According to PBEsol, zircon-type BTaO4 has an elastic constant C33 of 647.9 GPa, an elastic constant C44 of 162.7 GPa, a νH of 0.262, a vL (polycrystal) of 7.984 km/s, a shear sound speed (polycrystalline) of 4.536 km/s and a θD from the mean sound velocity of 726.4 K.